Simulation summary

r2SCAN meta-GGA gives tetragonal Pd$_{9}$BiSb$_{2}$ in No. 123 a plasma energy of 4.22 eV, an rms electron group velocity at E$_{F}$ of 3.45 ×10⁵ m/s, a bulk resistivity × electron mean free path of 11.2 ×10⁻¹⁶ Ω m², a plasma frequency along the direction where it is lowest of 4.02 eV, a maximum plasma energy ħω_p of 4.31 eV and a figure of merit ρλ along the optimal transport axis of 10.8 ×10⁻¹⁶ Ω m².
r2SCAN meta-GGA gives CaMg2PtAl3Ge2 in Amm2 a Ca 3d projected DOS at the Fermi level (states/eV per Ca atom) of 0.22, a Pt 5d projected DOS at the Fermi level (states/eV per Pt atom) of 0.059, an Al 3p projected DOS at the Fermi level (states/eV per Al atom) of 0.24, a Ge 4s projected DOS at the Fermi level (states/eV per Ge atom) of 0.012 and a Ge 4p projected DOS at the Fermi level (states/eV per Ge atom) of 0.41.
r2SCAN+rVV10 predicts that C8H19AlCl2N2 in P21 has a bulk modulus K of 9 GPa.
r2SCAN meta-GGA predicts that tetragonal MgGaAl$_{2}$ in No. 123 has an interband imaginary permittivity ε″ at 3 eV of 8.5 and an interband imaginary permittivity ε″ at 5 eV of 1.6.